DD-RSH-CAM run on clausthalite (PbSe), Au interstitial finished: d_min(Au–Se), q = +1 = 2.43 Å